## InAlP2 (indium aluminum phosphide) (space group #115), Ge at the Al position (GeAl), site fraction 1/8
r²SCAN results
lattice constant a: 4.032 Å
lattice constant c: 11.34 Å
mean distance from the doped site to its 4 nearest neighbours: 2.441 Å
change in volume per atom: 0.465 %